Computed values

Task: estimate the rVV10 result for an atomically thin sheet of ReMoTaSe₆ (Cm, monoclinic) (2 layers).
Answer: cleavage energy 0.48 J m⁻²

Q: What does DFT-PBEsol give for the (001) facet of rock-salt SrPo (10.1 Å film)?
A: The E_vac − E_CBM is 2.71 eV.

Task: estimate the HISS result for Ag at the Zn position (Ag_Zn) in GaZnMg (P6̄m2, hexagonal) (1 in 12).
Answer: near-Fermi-level density of states (DOS, window half-width ≈ 0.4 eV) 0.248 states/eV per atom

Q: What does hybrid DFT (HSE06) give for ZnAgPO₄ (I4̄, tetragonal)?
A: The calculated minimum direct energy gap is 4.337 eV.